Calculated properties

Crystal	Symmetry	Case	Functional	Remark	Result
cubic zirconium nitride	Fm-3m	V_Zr–H complex, H at a site neighboring 1 N	DFT (r2SCAN)	-	d_min(H-N) 1.04 Å; distance from H to the nearest occupied ideal N lattice site 1.08 Å; shortest H–V_Zr distance 1.2 Å
ZnInGaO4	R3m	Sb on Zn's site, ordered model, charge +1, no free-carrier scattering, 1e20 defects/cm³, averaged over directions	HSE06 (partly with r²SCAN force constants) + T-matrix and Boltzmann transport	the same calculation in r2SCAN missed its lab check on dopants that give free carriers; the defect's scattering is probably a little low; the real, disordered material conducts heat much less well	LTC at 300 K with the defect modelled solely by changes in interatomic force constants 13.1 W m⁻¹ K⁻¹
Si(001)-(2×1) surface covered with adsorbed hydrogen	-	band of the Si-B stretch of BH2 bonded to two Si (mixed with the wag of BH2 bonded to two Si; motion of the slab's own bonds; the higher in wavenumber of 2 such; one mode per cell) at the reacting site after the step BH3(g) + H* → BH2* + H2(g) (at a surface Si atom), lateral cell size 2.4 nm²	r²SCAN+rVV10	the product may have lower forms	wave number (harmonic) 674 1/cm; harmonic frequency ω of the deuterated analog (D for H) 555 1/cm
gas-phase EI fragmentation pathway AlH(OH) + e⁻ → Al(OH) + H⁺ + 2e⁻	-	-	B2GP-PLYP-D3(BJ)//ωB97X-D3(BJ)	not checked against measurements	minimum energy thermochemically required for the reaction at 0 K 15.02 eV
the reaction (Cp)* → cyclo[CCHCHCHCH]* + H* on Rh(111) precovered with 4.0 CO per nm²	-	1.01 nm² cell	RPBE//rev-vdW-DF2	not checked against measurements	reaction energy with each species adsorbed separately 0.85 eV
gas-phase bond fission of ZnBr2 yielding ZnBr + Br	-	-	r²SCAN-D4//ωB97X-D3(BJ)	not checked against measurements	bond dissociation energy (BDE) at 0 K 3.83 eV
wurtzite-phase AlN in which 25% of the cations are replaced by magnesium and 25% by hafnium, with every second basal cation layer left undoped	-	Al24Mg12Hf12N48 cell at its equilibrium lattice parameters	DFT (r2SCAN)	the same calculation in r2SCAN+rVV10 missed its lab check	piezoelectric coupling coefficient k_t^2 15.7 %
clean Co(0001)	-	etch step CH3F(g) → CH3 (on 3 Co) + F (on 3 Co) (CH3F breaking its C-F bond), lateral cell area of 0.84 nm²	r²SCAN+rVV10	-	ΔE_ZPE for the barrier measured from the adsorbed state -0.12 eV; change in zero-point energy from the separated reactants to the transition state -0.09 eV; change in zero-point energy on adsorption, before reaction 0.03 eV; zero-point energy correction to the reaction energy, from separated reactants to product -0.09 eV
zinc-blende ZnS	F-43m	V_Zn, lowest-energy configuration for each charge state	hybrid DFT (HSE06)	not checked against measurements	(0/−2) CTL above the VBM 0.99 eV; pressure coefficient of the (0/-2) transition level relative to the valence band maximum -30 meV/GPa; pressure coefficient of the (0/-2) transition level relative to the conduction band, as depth below the CBM 93 meV/GPa
amorphous Ta2O5 with 4.7 OH per nm²	-	reaction [C4H9S]* + Hf(NMe2)4 → NMe2* + [C4H9S]Hf(NMe2)3 (Hf(NMe2)4 = tetrakis(dimethylamido)hafnium) at a full inhibitor layer of butanethiol (bound by BuSH + OH* → C4H9S* + H2O; 3.1 per nm²), less one molecule per cell,, 1.27 nm² cell, gas at 10 Pa	transition-state theory on ωB97M-V//r²SCAN+rVV10	not checked against measurements; no saddle was found; one patch of a glass that a learned potential made; the products lie above the transition state; the slab has a lower form; with estimated vibrations	log10 of the site-normalized net reaction rate in s⁻¹ at 150 °C, with competing channels neglected 4.1; log10 of the site-normalized net reaction rate in s⁻¹ at 250 °C, with competing channels neglected 4.1; log10 of the site-normalized net reaction rate in s⁻¹ at 350 °C, with competing channels neglected 4.0
corundum (alumina)	-	V_Al–H_i pair, charge -1, spin 1/2, about C1 symmetry, nucleus: O with 3 Al at 1.78 to 1.86 Å and 1 H at 2.04 Å, 3.14 Å from the atom with the most spin	r²SCAN on HSE06 geometries	in a test radical the isotropic part was over 25% off the all-electron value	isotropic part of the ¹⁷O hyperfine tensor -6.81 MHz; anisotropic ¹⁷O hyperfine coupling constant b (A∥ = a + 2b) -6.05 MHz
o-HfO2 (Pca2₁, polar)	-	(011) thin film, 0% epitaxial strain, lowest unconstrained path found for ferroelectric switching of 32 f.u.	DFT (LDA)	not checked against measurements	activation barrier for ferroelectric switching 55.5 meV per formula unit
an extra Si atom in amorphous MoN	-	relaxed from the largest voids, mean over sites	DFT (r2SCAN)	a learned potential made the glass	Bader charge of Si at the saddle point of the lowest-barrier hop 1.92 e; V_Bader(Si) at the lowest-barrier saddle point 7.8 Å3; on-site magnetic moment of silicon at the saddle point of the lowest-activation-energy hop 0.0 Bohr magnetons; shortest interatomic distance to Si at the saddle point of the minimum-barrier jump 1.75 Å
the gas-phase reaction Al(CH2CHCH2)Cl2 → Al(CH2CHCH2)Cl + Cl	-	-	a collision-limit estimate on r²SCAN-D4//PBE0-D3(BJ) with Lindemann falloff	not checked against measurements	log10 of an upper bound on the rate constant in s⁻¹ at 300 °C, in 100 Pa of N2 -25.7
a free-standing (100) film of 6 cation layers cut from cubic (fluorite, Fm-3m) CeO2	-	with 1 H2O taken up on each face per 29 Å² cell	r²SCAN+rVV10	not checked against measurements; sensitive to the arrangement of H; the k-mesh can miss a band edge	E_vac − E_CBM(bulk) averaged over both faces 4.51 eV
organosilicate glass (SiCOH) with one methyl group to three Si (modelled as Si30C10O55H30)	-	reaction Si-CH3 + HCl → Si-Cl + CH4 of one molecule with one Si-CH3 bond, at one 1.84 Å bond picked for a low transition state, with the attacked Si bonded to 3 O and 1 C, and the leaving C to 3 H and 1 Si at angles of 110°, 111° and 112° to the bond	PBE0-D3(BJ) on r²SCAN+rVV10 geometries	the same calculation in r2SCAN+rVV10 missed its lab check on reaction energies; the glass is a bond-switching model	ΔE_rxn (vs. free molecule + empty glass, by-product removed to the gas phase, negative = favourable) -0.97 eV
amorphous SiO2 film surface with an areal OH density of 4.1/nm²	-	reaction O-H* + GaCl3 → O-GaCl2* + HCl, surface cell area 1.45 nm², p = 10 Pa	transition-state theory on rev-vdW-DF2//r²SCAN+rVV10	not checked against measurements; one patch of a glass that a learned potential made; the reference surface relaxed to a lower form; the slab has a lower form	k_B T² d ln k_des/dT for the gaseous product at 250 °C 0.27 eV; log10[k_des(product) (s⁻¹)] at 250 °C 13.0
short-circuited W(110)/Hf0.5Zr0.5O2(001)/W(110) capacitor with a polar Pca2_1 film	-	6 cation monolayers, no alloy disorder, single-domain state, abrupt contacts to bcc W strained onto the film, P defined relative to centrosymmetric cubic fluorite	r²SCAN+rVV10	the same calculation in HSE06 missed its lab check; the film is so thin that its interfaces distort its middle	electron barrier height for polarization directed away from the interface 1.60 eV; electron barrier height for polarization directed toward the interface 1.84 eV; hole SBH at the interface on the tail side of the polarization vector 3.05 eV; hole SBH at the interface on the head side of the polarization vector 2.81 eV
reaction 8/3 Ti(CH3)Cl3(g) + 10/3 Al(CH3)3(g) → TiAl2(s) + 5/3 TiCl4(g) + 4/3 Al(CH3)2Cl(g) + 10 CH3(g)	-	-	CCSD(T) with measured sublimation enthalpies and rev-vdW-DF2's formation energy of the solid	-	reaction enthalpy ΔH at T = 298 K 15.41 eV
Cl/RuAl(100) (adatom, Al-terminated surface, preadsorbed CH3 at 5.6 nm⁻²)	-	simulation cell of 1.07 nm² in the surface plane	rev-vdW-DF2	this method missed its lab check on clean surfaces	surface binding energy of the adsorbate, E_b (negative if bound) -3.79 eV; adsorption energy relative to that on the clean surface (positive = destabilized) 0.42 eV
gaseous VBr3⁺	-	doublet, cation of: vanadium tribromide	ωB97X-D3(BJ)	-	r(V-Br) (center to ligand) 2.193 Å; Br–V–Br angle 119 deg
monoclinic boron carbide	Cm	S_C, Wyckoff 2a site with 6 B neighbours, mean distance 1.74 Å, under the most favourable growth conditions, Δμ_S = -1.24 eV and Δμ_C = 0 eV relative to the elemental phases	r²SCAN with HSE06 band edges	not checked against measurements	E_f(q = +2, E_F = E_VBM) 1.56 eV; E_f(q = +1, E_F = E_VBM) 3.72 eV; E_f(q = 0, E_F = E_VBM) 5.31 eV; E_f(q = -1, E_F = E_VBM) 8.36 eV; E_f(q = -2, E_F = E_VBM) 11.69 eV; defect formation energy at mid-gap 5.31 eV
orthorhombic disilicon dinitride oxide	Cmc2_1	Mn_i	r²SCAN with HSE06 band edges	a lower state may be missing; less sure for a partly filled d or f shell; an unsure finite-size correction; a charge may not be stable; the host's gap may be too narrow	(−2/−3) CTL above the VBM 6.04 eV; (−2/−3) CTL below the CBM 0.58 eV
hexagonal lanthanum oxide	P-3m1	Cd_La	DFT (r2SCAN)	-	closest cadmium–oxygen distance, charge state +1 2.15 Å; displacement of Cd from the lattice site in charge state +1 0.47 Å; closest cadmium–oxygen distance, charge state -1 2.20 Å; displacement of Cd from the lattice site in charge state -1 0.31 Å; closest cadmium–oxygen distance, charge state -3 2.62 Å; displacement of Cd from the lattice site in charge state -3 0.29 Å